Within optB88-vdW//rev-vdW-DF2, the reaction MoF6* → MoF5* + F* on Mo(110) precovered with 5.3 NH per nm² (1.12 nm² cell) (remark: the same calculation in rev-vdW-DF2 missed its lab check on clean surfaces' barriers; the layer rearranges into a higher form than its reference, and a lower one may exist; DFT didn't follow the whole path; the saddle is mainly another motion than the bond's breaking; the clean surface's value is doubtful) is found to have an energy of the transition state less that on the clean surface, both relative to the gas of -0.54 eV.